Calculated properties

Q: What does r2SCAN+rVV10 give for the reaction O-Ge(OEt)3* + H2O → O-Ge(OH)(OEt)2* + EtOH (co-reactant's ligand exchange; following O-H* + Ge(OEt)4 → O-Ge(OEt)3* + EtOH; the grafted Ge is bonded to one O of the surface) on (101) surface of α-cristobalite SiO2 with 4.9 Q³ silanols per nm² (1.63 nm² cell)?
A: The highest occupied level of the slab (after the step, with any gaseous product gone, relative to vacuum) is -7.16 eV, the lowest unoccupied level of the slab (after the step, with any gaseous product gone, relative to vacuum) is -1.57 eV and the change in the cell's outward dipole (after the step, with any gaseous product gone, from the surface before the step) is -0.28 e Å.

Task: estimate the r2SCAN+rVV10 result for the etch step (*Si)(*SiH)2Si• + SF6(g) → (*Si)(*SiH)2SiF + SF5(g) (the dangling bond taking F from SF6) on (110)-oriented silicon in which every top surface atom carries one H atom (1.25 nm² cell) (remark: its k-points omit Γ, so the gap may be too wide).
Answer: highest occupied level of the slab (before the step, relative to vacuum) -5.07 eV, lowest unoccupied level of the slab (before the step, relative to vacuum) -3.87 eV and highest occupied level of the slab (after the step, with any gaseous product gone, relative to vacuum) -5.45 eV